Calculations on monoclinic N2OZr2 (No. 12) with r²SCAN yield a theoretical smallest direct gap of 2.42 eV.